Calculated properties

ordered Ba0.5Sr0.5Te (R3m), (11-20) slab, 11.7 Å thick by LDA => E_vac − E_CBM 2.6 eV
SnSb2Te4 (R-3m) by HISS => computed maximum gap around the Fermi energy 0.610 eV, computed energy of the lowest unoccupied state relative to the highest occupied state 0.610 eV
MoZr3N6 (Cmc21) by SCAN+rVV10 (remark: doubtful: it includes the strain energy of another functional's geometry) => enthalpy of formation -1.5 eV per atom
MnTa4Si (P4/mcc), (101) slab, 5.8 Å thick by SevenNet-l3i5 (machine-learned potential) => surface formation energy 2.1 J/m2
OsOF3 (Cmcm), isolated sheet, number of layers: 2 by r²SCAN+D3(BJ) => work function φ 7.9 eV
Y2Ir3Ga (P63/mmc), Si substituting for Ga, 1 in 6 by HSE06 => density of states N(E) averaged over approximately EF ± 0.4 eV 0.396 states/eV per atom
ordered Mg0.5Cd0.5S0.5Se0.5 (Cm), sodium substitutional on magnesium (next to 1 S and 3 Se), 1 in every 8 substituted by r2SCAN => a-axis length 15.55 angstrom, b-axis length 4.172 angstrom, unit cell dimension c 7.220 angstrom, mean distance between the dopant and its 4 nearest neighbours 2.727 angstrom, relative change in mean atomic volume 1.068 %
MgCd3S2Se2 (R3m), (11-20) surface, 6.3 Å film by HSE06 => E_vac − E_CBM 3.6 eV